Computed values

r2SCAN+D3(BJ)-ATM+SOC run on copper indium ditelluride in R3̄m, #166 finished: density of states within about 0.2 eV of the Fermi level = 0.550 states/eV per atom, mean Fermi velocity = 6.172 10⁵ m/s
r²SCAN run on AuTl3 in Pm-3n finished: lattice constant a = 5.995 Å, density = 12.49 g/cm³, mean distance to the nearest neighbour = 3.086 Å
RPBE run on NiCoPt₂ in P2/m, #10 finished: magnetic moment = 0.8 μB/atom
GGA-PBEsol run on WS2, sheet, +2% biaxial strain in its plane finished: electron affinity = 4.2 eV
AM05 run on GaBC in P6̄m2, #187 finished: density of states within about 0.2 eV of the Fermi level = 0.269 states/eV per atom, mean Fermi velocity = 7.541 10⁵ m/s
GGA-PBEsol run on B₃PAs₂ in Imm2, #44 finished: calculated smallest direct gap = 1.694 eV
PET-OMat-S (machine-learned potential) run on NdGa3 in Pm-3m, -1.6% biaxial strain in the (001) plane finished: energy relative to the unstrained cell = 2.013 meV/atom, mean in-plane stress, positive in tension = -0.946 GPa
r²SCAN run on Mn₂Na₂KF₇ in I4/mmm, #139 finished: largest spin moment on one atom = 4.580 μB
GW (G0W0@PBE) run on silicon(IV) selenide in I4̄2d, #122 finished: calculated band gap = 3.6 eV [experiment: SiSe2 (phase not stated): band gap = 2.4 eV]
r2SCAN+SOC run on L12 Pt₃Y finished: bulk modulus = 187 GPa
PET-OMat-S (machine-learned potential) run on ordered Ge₀.₇₅Si₀.₂₅ in P3m1, #156, (0001) biaxial strain, ε = +1.5% (remark: without LO-TO splitting) finished: highest zone-center phonon = 376 cm-1
Stillinger-Weber (force field) run on HgCdSTe in P3m1, #156, -0.5% axial strain in the [0001] direction (remark: without LO-TO splitting) finished: highest zone-center phonon = 329 cm-1
LDA run on Cu₃MnNi₄ in I4/mmm, #139, (001) biaxial strain, ε = +1.5% finished: calculated band gap = 0.0 eV
LDA run on yttrium orthoniobate in P4̄m2, #115, at 12 gigapascals (remark: doubtful) finished: hole mass (harmonic mean over directions) = 1.219 m_e
GGA-PBE run on NbLiBr₆ in R3̄, #148 finished: volume = 29 Å³/atom
AM05 run on Ga₂PtIrSc₄ in R3̄m, #166 finished: density of states within about 0.2 eV of the Fermi level = 0.491 states/eV per atom